Computed values

Calculations on one additional S atom incorporated in an amorphous Ru50Ta50 matrix (in one cell, at the highest saddle of the easiest endless path, with nearby atoms Ru 2.15, Ru 2.21, Ta 2.37, Ru 2.38, Ta 2.52, Ta 2.55, Ta 2.71 Å away) with r2SCAN (remark: a learned potential made the glass; no mode is imaginary here, as the unstable one also moves the host) yield a lowest of the three local vibrational mode (LVM) frequencies of S in the frozen host of 287 1/cm, a vibrational wavenumber of S in the frozen host (intermediate of three modes) of 340 1/cm and a S vib. freq. (highest of 3, fixed host) of 502 1/cm.